First-principles data

Formula; Space group; System; Theory; Remark; Result
GaAs (gallium arsenide); #216; manganese on the gallium sublattice at the Ga-core 30° Shockley partial dislocation, Burgers vector 1/6⟨112⟩, line along ⟨110⟩, glide plane (111), core structure: glide set, with its core atoms paired along the line, one defect per 16.0 Å of line; HSE06 on r2SCAN geometries; not checked against measurements; "thermodynamically stable defect charge state at the core, midgap Fermi level -1 e; most stable charge state in the bulk with the Fermi level at mid-gap -1 e; (0/-1) transition level above the bulk valence band maximum for the defect in bulk material 0.09 eV"
excess Cu atom in non-crystalline InGaZnO4; -; Fermi level at mid-gap; r2SCAN+rVV10 on r2SCAN geometries; "not checked against measurements; a learned potential made the glass"; energetically favored charge state 2 e
excess Li atom in non-crystalline Na2Si2O5; -; Fermi level at mid-gap; DD-PBE0 on r2SCAN geometries; "not checked against measurements; a learned potential made the glass"; energetically favored charge state 1 e
interstitial K in H-free amorphous SiOC at 9% C; -; Fermi level at mid-gap; HSE06 on r2SCAN geometries; "not checked against measurements; the glass is a bond-switching model"; energetically favored charge state 1 e
excess Na atom in non-crystalline TiO2; -; Fermi level at mid-gap; PBEsol on r2SCAN geometries; "not checked against measurements; a learned potential made the glass"; energetically favored charge state 1 e
excess Ga atom in non-crystalline AlN; -; Fermi level at mid-gap; PBEsol on r2SCAN geometries; "not checked against measurements; a learned potential made the glass"; energetically favored charge state 1 e
extra lithium atom in fluorosilicate glass (SiOF) with F content of 7%; -; Fermi level at mid-gap; HSE06 on r2SCAN geometries; "not checked against measurements; the glass is a bond-switching model"; energetically favored charge state 1 e
added lithium atom in amorphous SiOₓ at x = 1.5; -; Fermi level at mid-gap; r2SCAN+rVV10 on r2SCAN geometries; "not checked against measurements; the glass is a bond-switching model"; energetically favored charge state 1 e